DFT results

Formula, System, Functional, Remark, "Hf 4f7/2 core ionization energy (relative to the vacuum level of the surface with no adsorbate, calibrated using one experimental peak) [eV]"
amorphous HfO2 with 6.7 OH per nm², "surface Hf atom (bonded to 6 O, and to F of the adsorbate; 3.1 Å below the adsorbate-free surface's top heavy atom) beside intact adsorbed WF6, coverage 0.84 per nm²", HSE06 ΔSCF on r2SCAN+rVV10 geometries, "its lab check passed, but had no case like this; one small patch, and a learned potential made the glass; partly dissociated, with a bond stretched by over 18%; its calibration, in a metal, may not carry over; a bond of the surface opens; less sure for a transition metal in a compound", 21.28